- tetragonal NaPrO2 [I41/amd], (001) surface plane, against: Si: HSE06, as a correction to r2SCAN+rVV10 (remark: 4f levels left out) ionisation energy by HSE06 4.80 eV, electron affinity by HSE06 -0.06 eV
- triclinic Bi2O(SeO3)2 [P-1], (001) surface plane: HSE06, as a correction to r2SCAN+rVV10 ionisation energy by HSE06 6.92 eV, electron affinity by HSE06 at the most stable face 2.86 eV
- orthorhombic GaTi2VO8 [Pmma], (100) surface plane: HSE06, as a correction to r2SCAN+rVV10 ionisation energy by HSE06 8.40 eV, electron affinity by HSE06 5.54 eV
- trigonal Bi2Mn(TeO6)(SeO4)2 [P-31c], (0001) surface plane: HSE06, as a correction to r2SCAN+rVV10 ionisation energy by HSE06 10.47 eV, electron affinity by HSE06 at the most stable face 7.06 eV
- orthorhombic Sc4Cr5MoO24 [Cmm2], (010) surface plane: HSE06, as a correction to r2SCAN+rVV10 ionisation energy by HSE06 9.75 eV, electron affinity by HSE06 at the most stable face 6.57 eV
- hexagonal K3DySc2O6 [P63/mcm], (10-10) surface plane: HSE06, as a correction to r2SCAN (remark: 4f levels left out) ionisation energy by HSE06 4.08 eV, electron affinity by HSE06 -1.42 eV
- paraelectric LN, (11-26) surface plane: HSE06, as a correction to r2SCAN+rVV10 (remark: a learned potential puts a cut that couldn't be used 0.10 J/m² lower; the crystal distorts in a learned potential) ionisation energy by HSE06 8.19 eV, electron affinity by HSE06 4.23 eV [expt.: LiNbO3 (R3c): electron affinity 1.5 eV]
- MgNiIn4Al4F30 [P-1], (1-10) surface: HSE06, as a correction to r2SCAN+rVV10 (remark: about 0.7 eV more on a face of like energy) ionisation energy by HSE06 10.37 eV, electron affinity by HSE06 at the most stable face 8.26 eV